Crystal	System	Theory	Remark	Result
4H-SiC(0001) with a monolayer of OH bonded atop the surface Si atoms, one per Si	reaction O-H* + AlMe3 → O-AlMe2* + CH4 (first ligand exchange), 0.98 nm² cell	r²SCAN+rVV10	on the hexagonally stacked one of this polytype's two terraces	post-reaction bond distance R(Al-O) of the newly formed bond 1.79 Å
hydroxylated α-Al2O3 substrate, (0001) face, bridging OH site density 15.3 nm⁻²	reaction O-AlMe2* + N2O → O-AlMe(OMe)* + N2 (oxidant's insertion; following O-H* + AlMe3 → O-AlMe2* + CH4; the grafted Al is bonded to one O and one OH of the surface), 1.37 nm² cell	r²SCAN+rVV10	-	Al-O internuclear distance across the new bond in the optimized product structure 1.72 Å; C-O internuclear distance across the new bond in the optimized product structure 1.39 Å